Computed values

r²SCAN+rVV10 predicts that Cs₂KYAs₂ (space group Ibam, orthorhombic) has a band centre from the valence band top (filled shells, As 4s) of -8.92 eV, an electrons per atom (filled shells, As 4p) of 4.5 and a band centre from the valence band top (filled shells, As 4p) of -0.87 eV. r²SCAN+rVV10 predicts that Rb₂NaLuBr₆ (space group Fm3̄m, cubic) has a band centre from the valence band top (filled shells, Br 4p) of -1.23 eV. r²SCAN+rVV10 gives RaLaCuTe₃ (space group Cmcm, orthorhombic) a band centre from the valence band top (filled shells, Te 5s) of -10.45 eV, an electrons per atom (filled shells, Te 5p) of 4.9 and a band centre from the valence band top (filled shells, Te 5p) of -2.12 eV. r²SCAN+rVV10 predicts that K₂MgGeTe₄ (space group I4̄2m, tetragonal) has a band centre from the valence band top (filled shells, Te 5s) of -10.12 eV, an electrons per atom (filled shells, Te 5p) of 4.8 and a band centre from the valence band top (filled shells, Te 5p) of -1.52 eV. r²SCAN+rVV10 predicts that C8H3BrS3 (space group P21/c) has a band centre from the valence band top (filled shells, Br 4p) of -3.33 eV. r²SCAN+rVV10 gives Bi₃SbSe₃ (space group P2₁/m, monoclinic) a band centre from the valence band top (filled shells, Sb 5p) of -2.25 eV, an electrons per atom (filled shells, Se 4p) of 4.5 and a band centre from the valence band top (filled shells, Se 4p) of -2.30 eV. r²SCAN+rVV10 predicts that LuAg₃Cl₆ (space group R3̄, rhombohedral) has a band centre from the valence band top (filled shells, Cl 3p) of -2.79 eV. r²SCAN+rVV10 gives Sn3Br5Cl (space group Cmmm) a band centre from the valence band top (filled shells, Cl 3p) of -3.37 eV.